crystal & space group & case & theory & remark & result \\
\hline
ruthenium (Ru) & No. 194 & substitutional-interstitial Ti-N pair (Ti on the Ru site), 96 atoms in the defect-free supercell & RPBE on rescaled r2SCAN geometries & not checked against measurements & binding energy (of the most stable configuration found, positive if they attract) 0.851 eV \\
cobalt (Co) & No. 225 & substitutional-interstitial Ti-N pair (Ti on the Co site), 108 atoms in the defect-free supercell & r²SCAN & not checked against measurements; r2SCAN overstates cobalt's moment & binding energy (of the most stable configuration found, positive if they attract) 0.823 eV \\
copper (Cu) & No. 225 & substitutional-interstitial Co-O pair (Co on the Cu site), 108 atoms in the defect-free supercell & RPBE on rescaled r2SCAN geometries & not checked against measurements & binding energy (of the most stable configuration found, positive if they attract) 0.235 eV \\
molybdenum (Mo) & No. 229 & interstitial C paired with interstitial N, supercell: 108 sites, separation: 2.85 Å, shared host neighbors: 2, Mo neighbors: 6 for C, 6 for N & PBEsol on rescaled r2SCAN geometries & not checked against measurements; the interaction reaches far, so further shells and periodic images may matter & binding energy (positive if they attract) 0.348 eV \\
isolated Al atom on suspended defect-free single-layer 2H-WSe2, strained 4% biaxially in tension & - & - & r2SCAN+rVV10 & this method missed its lab check; at its deepest site the atom has taken the place of one W, which it pushed off & binding energy (at its deepest site, against the free atom, positive if bound) 1.71 eV; energy relative to bulk Al (at its deepest site) 2.02 eV \\